Q: What does PBEsol on HSE06 geometries give for Ge on Si's site next to Ge on Si's site in alpha-quartz SiO2 (P3221) (charge -1, spin 1/2, about C1 symmetry, nucleus: Ge with 4 O at 1.79 to 1.92 Å, part of the defect and with the most spin) (remark: this charge is never the stable one)?
A: The net spin on the atom (in its Voronoi cell) is 0.366 electrons.

Task: estimate the HSE06 result for a Pt$_{\mathrm{Si}}$ center in β-Si$_{3}$N$_{4}$ (charge +1, spin 1/2, about Cs symmetry, nucleus: Si with 4 N at 1.72 to 1.75 Å, 2.98 Å from the atom with the most spin, mean of 2 alike).
Answer: net spin on the atom (in its Voronoi cell) 0.003 electrons, net s spin on the atom (in its PAW sphere) 0.001 electrons and net d spin on the atom (in its PAW sphere) 0.001 electrons

Q: What does PBEsol on HSE06 geometries give for a F$_{\mathrm{i}}$-C$_{\mathrm{Si}}$ pair in Si (charge 0, spin 1/2, about Cs symmetry, nucleus: Si with 4 Si at 2.33 to 2.36 Å, 3.47 Å from the atom with the most spin, mean of 2 alike) (remark: this charge is never the stable one; probably depends on the cell's size)?
A: The net spin on the atom (in its Voronoi cell) is 0.012 electrons.

Q: What does PBEsol on HSE06 geometries give for a V$_{\mathrm{N}}$-Fe$_{\mathrm{Ga}}$ pair in GaN (charge +1, spin 5/2, about Cs symmetry, nucleus: Ga with 4 N at 1.94 to 1.95 Å, 3.19 Å from the atom with the most spin, mean of 2 alike)?
A: The net spin on the atom (in its Voronoi cell) is 0.018 electrons.